Computed values

## one adsorbed Ni atom on an Cu(111) substrate
r2SCAN+rVV10 results
d(ad–Cu), shortest, most stable site: 2.33 Å
adsorption height at the most stable site, measured from the clean surface's topmost atom: 1.80 Å
Bader charge at the lowest-energy site: 0.11 e
abs(ms) of the adatom from Hirshfeld partitioning, lowest-energy adsorption site: 1.07 μB
hcp-site energy referenced to the fcc site: 0.013 eV

## a single Mo adatom on one layer of pseudomorphic Cu on Ir(111)
r2SCAN+rVV10 results
remark: the added element's arrangement is assumed
adatom–Cu bond length (shortest) at the lowest-barrier diffusion transition state: 2.44 Å
adatom z coordinate at the saddle point of the easiest hop, with the clean surface's topmost atom at z = 0: 1.37 Å
Bader charge at the transition state of the lowest-barrier hop: 0.46 e
magnitude of the Hirshfeld atomic spin population N↑ − N↓ of the adatom at the easiest hop's saddle point: 3.48 μB